Simulation summary

Ni3RuY4 [#139], (001)-plane biaxial strain: +1.5%
functional: r2SCAN
a: 4.843 Å
lattice constant c: 26.71 Å
ρ_calc: 6.709 g/cc
average nearest-neighbor distance: 2.930 Å
d_min(Ni–first shell): 2.921 Å
maximum first-shell bond length around nickel: 2.957 Å

IrNiAg3Pt2 [Cm]
functional: HSE06
near-Fermi-level density of states (DOS, window half-width ≈ 0.2 eV): 0.325 states/eV per atom
spin polarization near the Fermi level: -17.91 %
maximum site-projected spin moment: 1.419 Bohr magnetons

CsBiSSe [R3m], -0.8% biaxial strain in the (0001) plane
functional: HSE06
remark: doubtful
direction-averaged hole mass mh (harmonic mean): 0.684 m_0

LuVBiO [Pmma]
functional: HSE06
maximum site-projected spin moment: 2.556 Bohr magnetons

NTa3Zn [#63], 6 GPa
functional: r2SCAN
maximum first-shell bond length around zinc: 2.712 Å
ΔV/V0: -2.314 %

AsBa2Cu2F2Sb [#99]
functional: v2-sregTM
near-Fermi-level density of states (DOS, window half-width ≈ 0.2 eV): 0.362 states/eV per atom

Ag3AlCo4 [#8]
functional: r2SCAN
reflectance at 589 nm: 64.09 %
refractive index at 589 nm: 2.208
imaginary part of the refractive index at 589 nm: 3.782
refractive index at 193 nm: 1.253
imaginary part of the refractive index at 193 nm: 1.772

Ti2V3Rh [R-3m], on the lattice of Hf2V3Rh
functional: r2SCAN
average nearest-neighbor distance: 2.717 Å
mean bond length between the Ti site and its 16 nearest neighbours: 3.054 Å